First-principles data

GFN1-xTB (tight binding) gives WMoSe4 (space group P-6m2) (+1.6% biaxial strain in the (0001) plane, other dimensions held) a hole mass (harmonic mean over directions) of 0.633 m_e, an energy relative to the unstrained cell of 5.486 meV/atom and a mean in-plane stress, positive in tension of 2.729 GPa.
GGA-PBE gives Fe5Co3 (space group Cmmm) (-1.5% (001) biaxial strain) a density of states within about 0.2 eV of the Fermi level of 0.755 states/eV per atom, a spin polarisation near the Fermi level of -43.30 %, a largest spin moment on one atom of 2.577 μB, an energy relative to the unstrained cell of 6.358 meV/atom and a mean in-plane stress, positive in tension of -5.811 GPa.
GGA-PBE predicts that SnSi3O8 (space group Cmmm) has a lattice constant a of 6.094 Å, a lattice constant b of 6.290 Å, a lattice constant c of 5.704 Å, a density of 5.027 g/cm³, a mean distance to the nearest neighbour of 1.821 Å and a shortest distance from O to its first shell of neighbours of 1.774 Å.
rVV10 predicts that MoSnSe4 (space group P2/m) has a computed band gap of 0.00 eV.
GGA-PBEsol gives Sr2CaF6 (space group Immm) (+3.6% biaxial strain parallel to (001), zero out-of-plane strain) an energy relative to the unstrained cell of 19.42 meV/atom and a mean in-plane stress, positive in tension of 5.274 GPa.
GGA-PBE predicts that TiPtSSe3 (space group P3m1) has a density of states within about 0.2 eV of the Fermi level of 0.304 states/eV per atom.
HSE06 hybrid DFT predicts that LiGaMo2O8 (space group P-1) (-3.6% biaxial strain parallel to (010), zero out-of-plane strain) has a computed smallest direct gap of 4.663 eV.
PBE+U predicts that TiSiO4 (space group F-43m) has a mean electron effective mass of 3.60 electron masses.